Simulation summary

PtTe2(0001)/PbS(100) was studied in r2SCAN+rVV10 (remark: this method failed a lab check: work of separation), where its work of separation W_sep equals 0.39 J/m².

Within r2SCAN+rVV10, TiTe2(0001)/CaMg2N2(0001) is found to have a shortest nearest-neighbour distance across the interface of 2.95 Å and a dipole potential step across the interface of 1.59 eV.

Within r2SCAN+rVV10 with HSE06 band edges, the monolayer phosphorene/Au(110) interface (remark: this method failed a lab check: a barrier's change between two contacts, against spectra) is found to have an electron barrier height of 0.447 eV and a hole barrier height of 1.07 eV.

the monolayer Bi2Se3/Sb(0001) interface was studied in r2SCAN+rVV10, where its energy per unit area to separate the interface into unrelaxed slabs equals 0.263 J/m², its sheet-to-surface distance equals 3.254 Å, its contact work function equals 4.226 eV and its vacuum-level shift ΔE_vac upon sheet adsorption equals 0.445 eV.

the InxAl1−xN (x = 0.25)/In0.0625Al0.375Ga0.5625N interface, pseudomorphic on GaN(0001) was studied in HSE06 + SOC (remark: this method failed a lab check: barrier for holes), where its Ev(first layer) - Ev(second layer) equals -0.028 eV.

Within DFT-r2SCAN, Ti2N on Ge(111) is found to have a specific interface energy γi of 0.44 J/m².

the MgCl2(0001)/c-BN(110) interface was studied in r2SCAN+rVV10 with HSE06 band edges, where its Ev(film) - Ev(substrate) equals -1.01 eV and its Ec(film) - Ec(substrate) equals 0.20 eV.

TaTe2 on β-Ga2O3(001) was studied in DFT-r2SCAN, where its specific interface energy γi equals 1.06 J/m².